Calculated properties

Compound, Space group, System, observed, Method, Remark, Result
monoclinic V6LiO15, Cm, -, -, DFT (r2SCAN), the magnetic order is undecided, maximum atomic magnetic moment μ_max 0.21 μB; net magnetization 0.04 T; absolute DOS spin polarization at EF 100 %; min(E_non-FM) − EFM -1 meV per magnetic atom
Mg6Sb3P, Ia-3, (111) surface, -, r2SCAN+rVV10, -, surface energy 0.53 J/m²
Nb2V4O9, Cc, -, -, DFT (r2SCAN), the magnetic order is undecided, magnetization M 0.00 μB per atom
monoclinic TiCrO4, Cc, -, -, hybrid DFT (HSE06), -, calculated VBM–CBM gap 1.76 eV
monoclinic GeSeS, C2/m, -, -, r2SCAN+rVV10, -, magnetization M 0.00 μB per atom
orthorhombic MnLiP, Pnma, -, -, DFT (r2SCAN), -, E_f -0.73 eV atom⁻¹
tetragonal Hf3CrN3, P4/mmm, -, -, DFT (r2SCAN), -, elastic shear modulus 176 GPa; Young's modulus 431 GPa
orthorhombic Ga2Co3Nd, Cmmm, -, -, DFT (r2SCAN), 4f moments left out, maximum atomic magnetic moment μ_max 1.55 μB; net magnetization 0.00 T; absolute DOS spin polarization at EF 0.00 %; min(E_non-FM) − EFM -19 meV per magnetic atom
trigonal Ni9FeMn2, P-3m1, -, -, DFT (r2SCAN), -, bulk modulus 199 GPa
trigonal Zn4Ta2N, P3m1, -, -, DFT (r2SCAN), -, E_f -0.35 eV atom⁻¹
monoclinic Al4YN5, P2_1, -, -, DFT (r2SCAN), -, E_f -1.60 eV atom⁻¹
Cu6Sn, P3, -, -, DFT (r2SCAN), -, magnetization M 0.00 μB per atom
rhombohedral Cu3NiCo, R-3m, -, -, DFT (r2SCAN), -, ρ 9.24 g cm⁻³; signed distance to the hull of all other phases (positive above) 28 meV atom⁻¹; E_coh 4.19 eV atom⁻¹; total DOS at the Fermi energy 0.62 per eV per atom
tetragonal NaSbN2, I-42d, -, -, diffusion Monte Carlo on cohesion (with LDA's fixed nodes), -, cohesive energy E_coh from diffusion quantum Monte Carlo 3.38 eV atom⁻¹
orthorhombic V3Mg5O8, Cmcm, -, -, r2SCAN+U, -, magnetization M 0.00 μB per atom
kravtsovite (Ag2PdS), -, (110) facet, -, r2SCAN+rVV10, -, electron work function 4.19 eV
tetragonal InSe, I4/m, -, "InSe (phase not stated): formation enthalpy = -28.2 kcal/mol (298 K, combustion calorimetry)", r2SCAN+rVV10, -, E_f -0.61 eV atom⁻¹
CoSb2O4, P42/mbc, -, -, hybrid DFT (HSE06), -, E_f -1.36 eV atom⁻¹
Mn2Ir, Cmmm, -, -, DFT (r2SCAN), -, maximum atomic magnetic moment μ_max 3.68 μB; net magnetization 0.00 T; absolute DOS spin polarization at EF 0.00 %; min(E_non-FM) − EFM -301 meV per magnetic atom
monoclinic WTaO5, P2_1/m, -, -, r2SCAN+U, -, bulk modulus 194 GPa
triclinic K2NiC25NPF10, P1, -, -, hybrid DFT (HSE06), -, calculated VBM–CBM gap 0.32 eV
tetragonal Be8Ni14Mn3Si3, P4/nmm, -, -, DFT (r2SCAN), -, elastic shear modulus 72 GPa; Young's modulus 192 GPa
orthorhombic GaFe6Ti5, Cmmm, -, -, DFT (r2SCAN), -, ρ 7.17 g cm⁻³; signed distance to the hull of all other phases (positive above) 73 meV atom⁻¹; E_coh 4.73 eV atom⁻¹; total DOS at the Fermi energy 0.32 per eV per atom
trigonal Zr2Fe3NaO9, P-3c1, -, -, DFT (r2SCAN), -, "stabilization energy of the most stable spin configuration found, collinear or not, relative to the trial's own configuration 9.8 meV per magnetic atom; non-collinear energy gain ΔE at fixed cell and atomic positions 19.9 meV per magnetic atom; angle between the nearest non-collinear spins 120 °; noncollinear (NCL) energy gain ΔE vs. the lowest collinear (CL) state 9.8 meV per magnetic atom; energy gain of noncoplanar order over the lowest coplanar or collinear state 0.0 meV per magnetic atom; energy of the FM state above the lowest magnetic order (collinear or noncollinear) 253 meV per magnetic atom"